Computed values

## amorphous ternary oxide containing gallium and zinc in a mole ratio of 1 to 1, O atom (bonded to 1 Ga and 3 Zn; 3.46 Å from the defect) at an O vacancy holding one H (charge -1; as H on metal; the missing O was bonded to 1 Ga and 3 Zn; nearest metals Zn at 1.7 Å, Ga at 1.7 Å, Zn at 1.8 Å, Zn at 2.1 Å and Zn at 3.7 Å)
r2SCAN meta-GGA results
remark: such values missed their lab check; a learned potential made the glass; it may ionize in a larger cell; metals trap two of the electrons
¹⁷O NMR quadrupolar coupling parameter C_Q: -1.81 MHz
electric field gradient asymmetry parameter: 0.72

## the aqueous cleavage of the Ge-Ge bond of Ge(OGeH3)2(GeH3)-GeH3 (a cluster model of germanium under its native oxide) by F⁻, 3 further explicit waters, etchant at 1 mol/L, direct path with no adduct
ωB97M-V/SMD//B3LYP-D4 results
remark: this method missed its lab check; no saddle was found, so a constrained structure stands in for it; in ωB97M-V/SMD it lies below a neighboring minimum, so is no barrier from that side
ΔG‡(TS2) with respect to the separated reactants for Ge–O bond formation at 25 °C: 105.6 kJ mol⁻¹

## an adlayer of chd on Ir(100), 1.19 nm² cell, chd: 1,3-cyclohexadiene
RPBE//rev-vdW-DF2 results
remark: not checked against measurements
mean adsorption energy per adsorbate at 0.8 per nm² (negative values mean binding): -1.37 eV
mean adsorption energy per adsorbate at 1.7 per nm² (negative values mean binding): -1.33 eV
mean adsorption energy per adsorbate at 2.5 per nm² (negative values mean binding): -0.79 eV
mean adsorption energy per adsorbate at 3.4 per nm² (negative values mean binding): -0.51 eV

## adsorbate-free α-Al2O3(1-102), ordered monolayer of the amine C10H6F17N (R-NH2 → RNH2*, R = 1H,1H,2H,2H-perfluorodecyl), coverage 2.05 molecules nm⁻², 1 per surface cell
rev-vdW-DF2 results
remark: this kind of calculation missed its lab check
coating thickness t (highest atom of the surface before coating to highest atom of the monolayer, H ignored): 9.4 Å

## Cu(acac) + CH3CH2I → Cu(C2H5)(acac)I (oxidative addition, gas phase), acac: acetylacetonate
ωB97X-D3(BJ) results
Hirshfeld charge of Cu in the first reactant: 0.41 e
reacting C-I bond distance in reactant 2: 2.13 Å
C-I Mayer BO (reacting bond, reactant 2): 1.03
Hirshfeld partial charge on C at the reaction site of the second reactant: -0.08 e

## gas-phase reaction Hf(CH3O)3I + HI → Hf(CH3O)2I2 + CH3OH
ωB97M-V//ωB97X-D3(BJ) results
remark: this method missed its lab check on activation energies
ΔH‡(298 K) relative to separated reactants on the singlet surface: 0.1 kJ mol⁻¹

## bare Rh(111), band of the symmetric Rh-O stretch of O bonded to C and three Rh (mixed with the motion of the slab's own bonds; skeletal bend at Rh bonded to O and 9 Rh; one mode per cell) at the reacting site before the step OMe* → O* + CH3* (earlier: OMe is adsorbed alone), 1.0 nm² cell
r²SCAN+rVV10 results
remark: not checked against measurements
out-of-plane IR intensity per cell: 1.2 km/mol

## zinc blende Al0.67Sc0.33N with Si on 2.08% of the cation sites and C on 2.08% of the anion sites, stress-free, one quasi-random Al31Sc16SiCN47 cell
r2SCAN meta-GGA results
remark: not checked against measurements
energy relative to the wurtzite phase: 98.8 meV per formula unit

## tetragonal MgZnSe2 (P-4m2), Sb substitutional on Zn (SbZn), chemically ordered alloy, elemental reservoirs (Δμ_i = 0 for all species)
rev-vdW-DF2 with HSE06 band edges results
remark: not checked against measurements
formation energy ΔE_f with the Fermi level at the center of the bandgap: 2.24 eV
equilibrium charge state for a mid-gap Fermi level: 1 e

## gaseous CH2Ph, name: benzyl radical
G0W0@ωB97X-D3(BJ)//ωB97X-D3(BJ) results
remark: not checked against measurements
negative of the energy of occupied level 19 relative to vacuum, counted from the highest, degenerate levels grouped: 24.2 eV
negative of the energy of occupied level 20 relative to vacuum, counted from the highest, degenerate levels grouped: 26.6 eV

## HfZrO4 (Pc), complex formed by an Al substitutional on Hf and a Ti substitutional on Hf (AlHf–TiHf), polar orthorhombic polymorph, (001) planes occupied alternately by hafnium and zirconium, defect with net charge 0, electron spin 1/2 and symmetry close to C1
DD-PBE0 on HSE06 geometries results
remark: a lower, rearranged state exists
sum of Al atomic spin populations: -0.01 electrons
sum of Hf atomic spin populations: 0.00 electrons
sum of O atomic spin populations: 1.03 electrons
sum of Ti atomic spin populations: -0.01 electrons
sum of Zr atomic spin populations: -0.01 electrons

## α-NbO2 (I41/a), interstitial H
DD-RSH-CAM results
remark: a lower state may be missing; a further charge may be stable; not checked against measurements
highest thermodynamically stable charge state: 1 e
lowest stable net charge: 0.00 e

## amorphous ternary oxide containing indium and gallium in a mole ratio of 1 to 2, Ga atom (bonded to 4 O at 1.80 to 1.91 Å) (the 3rd highest in coupling of 3 such), quenched structure 7, no defects
r²SCAN with semicore states results
remark: such values missed their lab check; a learned potential made the glass; the sign means little, as η is near 1
⁷¹Ga quadrupolar coupling constant C_Q: -20.8 MHz

## GaAl7N8 (Cm), Mn on Al's site, an ordered alloy, on the 4b site with 4 N neighbours at a mean 1.89 Å
r2SCAN meta-GGA results
Bader charge of the Mn atom in charge state +2: 1.69 e
Bader charge of the Mn atom in charge state +1: 1.63 e
Bader charge of the Mn atom in charge state 0: 1.51 e
Bader charge of the Mn atom in charge state -1: 1.28 e

## wurtzite GaN (P63mc), Pb on Ga's site, charge -1, no free-carrier scattering, averaged over directions
r²SCAN + T-matrix and Boltzmann transport results
remark: this method missed its lab check on dopants that give free carriers; the defect's scattering is probably a little low
lattice thermal conductivity κ_L (300 K, 1e17 defects/cm³): 238 W/m-K
300 K lattice thermal conductivity at a defect density of 1E18 cm-3: 222 W/m-K
300 K lattice thermal conductivity at a defect density of 1E19 cm-3: 170 W/m-K
lattice heat conductivity for 1 × 10²⁰ defects per cubic centimetre at 300 K: 75.0 W/m-K

## amorphous indium gallium zinc oxide with an atomic ratio of In:Ga:Zn = 1:3:6, O atom (bonded to 2 Ga and 2 Zn; 2.90 Å from the defect) at interstitial H (charge -1; as H on metal; nearest metals Zn at 1.6 Å, In at 2.2 Å, Zn at 2.6 Å, Ga at 2.7 Å and Ga at 3.1 Å)
HSE06 on r²SCAN geometries results
remark: such values missed their lab check; a learned potential made the glass; usually not the lowest form at this charge; includes a lasting rearrangement of the glass
¹⁷O NMR quadrupolar coupling parameter C_Q: 4.56 MHz

## Al,Mo-codoped polar orthorhombic HfO2 (Pca2₁) with 12.5% Al and 6.25% Mo on the cation sites, fully relaxed at zero stress, one Hf26Al4Mo2O64 special quasirandom structure, uniform switching path that exchanges the polar and spacer layers
GGA-PBEsol results
remark: the same calculation in r2SCAN+rVV10 missed its lab check; real films switch at far lower fields
intrinsic switching field from the maximum slope of the energy path, forward: 7.1 MV/cm
E_c,int from the path's maximum slope, backward direction: 10.6 MV/cm

## O_i in low-density a-InGaZnO4 (ρ = 5.53 g/cm³), at a site where it rests at charge 0 as a peroxide ion, with O bonded to Zn at 2.06 Å, Ga at 2.28 Å, In at 2.38 Å, and O bonded to Zn at 2.01 Å, In at 2.19 Å
DD-PBE0 results
remark: a learned potential made the glass; not checked against measurements, and a related check on crystals missed; one site in one model
E_CBM - E(0/2-): 1.35 eV
E(0/2-) - E_VBM: 2.43 eV

## amorphous In-Zn oxide (In:Zn = 2:1), O atom (bonded to 3 In and 1 Zn; 2.76 Å from the defect) at an O vacancy holding one H (charge -1; as H on metal; the missing O was bonded to 3 In; nearest metals In at 1.7 Å, In at 1.9 Å, In at 2.2 Å, In at 3.3 Å and In at 3.7 Å)
r2SCAN meta-GGA results
remark: not checked against measurements; a learned potential made the glass; it may ionize in a larger cell; metals trap two of the electrons, and in HSE06 such forms are almost never as stable as charge +1; without the cell's charged background, about 0.2 eV higher per unit of positive charge; with the core hole its sign may differ
ΔE_B(O 1s, initial state) with respect to the pristine-film O average: 0.69 eV
defect-induced initial-state shift in the O 1s binding energy of the same atom: -0.09 eV

## orthorhombic Cu3Sn (Pmmn), D0a, axes ordered b < c < a, [100] tension with all other stress components relaxed to zero
GGA-PBEsol results
remark: not checked against measurements
engineering strain corresponding to the ideal tensile strength: 10 %

## reaction Ni(tmeda)Cl2* + Al(CH3)2Cl* → Ni(tmeda)Cl* + Al(CH3)2Cl2* on Al-terminated NiAl(100), tmeda: tetramethylethylenediamine
rev-vdW-DF2 results
remark: this method missed its lab check; the barrier may be far too high, as the path may not begin at the reactant's lowest pose
E_a relative to separately adsorbed reactants: 1.42 eV

## perovskite BaZrO3 with 2 Sc for Zr and 1 O vacancy in 8 formula units, lowest arrangement found, stress-free, space group P4/mmm, pseudocubic axes a ≤ b ≤ c
PBEsol on r²SCAN+rVV10 geometries results
remark: this method missed its lab check; its symmetry isn't settled
a-axis high-frequency permittivity ε_∞: 4.84
b-axis optical permittivity: 4.84
optical permittivity ε_∞ along c: 4.81

## N:ZrO2 (antipolar Pbca, N on 3.12% of anion sites, compensating V_O on 1.56% of O sites), epitaxially matched to polar-phase (111) at +2% in-plane biaxial strain, oriented to minimize its own energy, Zr32O61N2 cell
r²SCAN+rVV10 results
volume per cation site: 34.65 Å³
average in-plane stress (positive = tensile, negative = compressive): 7.5 GPa

## amorphous indium gallium zinc oxide with an atomic ratio of In:Ga:Zn = 1:4:1, O atom (bonded to 1 In, 1 Ga and 1 Zn at 1.88 to 2.04 Å), quenched structure 8, no defects
r²SCAN with semicore states results
remark: such values missed their lab check; a learned potential made the glass
¹⁷O NMR quadrupolar coupling parameter C_Q: 5.25 MHz

## 2H-MoTe2, Ru interstitial defect (Ru_{i})
r²SCAN+rVV10 results
Bader charge of the Ru atom in charge state +1: -0.21 e
Bader charge of the Ru atom in charge state -1: -0.22 e
Bader charge of the Ru atom in charge state -2: -0.23 e

## gaseous CF3CHO, name: trifluoroacetaldehyde
G0W0@ωB97X-D3(BJ)//ωB97X-D3(BJ) results
negative of the energy of occupied level 7 relative to vacuum, counted from the highest, degenerate levels grouped: 17.6 eV
negative of the energy of occupied level 8 relative to vacuum, counted from the highest, degenerate levels grouped: 19.7 eV

## amorphous SiO2 with 4.1 OH per nm², reaction O-H* + O-Ni(iPr-amd)* → (O)2Ni* + HiPr-amd (later ligand exchange; following O-H* + Ni(iPr-amd)2 → O-Ni(iPr-amd)* + HiPr-amd; the grafted Ni is bonded to one O of the surface; iPr-amd = N,N'-diisopropylacetamidinato), 1.45 nm² cell
RPBE//r²SCAN+rVV10 results
remark: r2SCAN+rVV10 missed its lab check on barriers; may be largely strain; one patch of a glass that a learned potential made
activation energy E_a: 0.59 eV
energy barrier of the reverse surface reaction, from adsorbed products: 0.66 eV
E_a,overall incl. desorption (largest energy increase from any state to a later one): 0.95 eV

## reaction intermediate for cleavage of the Sn–O bond in Sn(OH)F2-OSn(OH)3 (SnO2 cluster model) by H3PO4 in aqueous solution, 3 further explicit waters, etchant at 1 mol/L, a path on which the metal first binds the new group; at this point: with the bond whole and a new group other than water on the metal
ωB97M-V/SMD//B3LYP-D4 results
Sn-O WBO (bond to leaving group): 0.40
IAO net charge q(Sn) of the central atom: 2.06 e
intrinsic atomic orbital (IAO) charge of the departing oxygen: -0.85 e

## an O vacancy near the interface of GeO2 on Ge(001) (model 2), 1.5 Å into the Ge from interface 1, total charge +1, reaction: Ge-H-Ge → Ge-Ge + H on a nearby anion
HSE06 + transition-state theory with a kT/h prefactor results
remark: one path at one site in one model; the products have a lower arrangement; not checked against measurements
log10 k_−1 (k_−1 in s⁻¹, reverse step, ZPE-corrected) at 125 °C: -4.2
log10 k_−1 (k_−1 in s⁻¹, reverse step, ZPE-corrected) at 400 °C: 3.0

## MgCp2 adsorbed on bare β-Ga2O3(010), undissociated, 0.73 molecules/nm²
RPBE-D3//r²SCAN+rVV10 results
remark: not checked against measurements; partly dissociated, with a bond stretched by over 18%; the surface is metastable, as it has a lower form; a bond of the surface opens
E_slab+ads − E_slab − E_ads,free: -4.06 eV

## cubic Nb (Im-3m), migration of the Cr interstitial
PBEsol on r²SCAN geometries results
remark: not checked against measurements; activation energies built on it missed their lab check
barrier to long-range 3D migration: 0.12 eV

## MFM capacitor at 0 V (ferroelectric: Pca21 ZrO2 (111), both electrodes: V (111)), body-centred cubic V strained onto a film of 6 cation planes, atomically abrupt contacts, single-domain state, zero of polarisation at cubic fluorite
PBEsol with a finer k-mesh on r²SCAN+rVV10 geometries results
remark: the same calculation in r2SCAN+rVV10 missed its lab check; an electrode reconstructed; includes any change in the interface's bonding
electron barrier with polarization pointing away from the electrode minus that with it pointing toward the electrode: -0.14 eV